We ran vdW-DF3-opt1 on MgTaIr₂ [P4/mmm] and found that its average DOS within approximately ±0.2 eV of the Fermi level is 0.604 states/eV per atom and its mean Fermi speed is 5.447 10⁵ m/s. We ran hybrid DFT (HSE06) on the (100) surface of Fe3PdNi6 [P21/m] (12.6 Å film) and found that its average DOS within approximately ±0.2 eV of the Fermi level is 0.229 states/eV per atom, its spin polarisation near the Fermi level is 0.63 % and its maximum spin magnetic moment on a single atom is 3.400 μB. When Mg₂RhSi(112̄0) [P6₃/mmc] (thickness t = 10.4 Å) is calculated with rev-vdW-DF2, the average DOS within approximately ±0.2 eV of the Fermi level is 0.385 states/eV per atom. We ran rev-vdW-DF2 on HfTiBi(100) [Pnma] (thickness t = 10.9 Å) and found that its average DOS within approximately ±0.2 eV of the Fermi level is 0.954 states/eV per atom.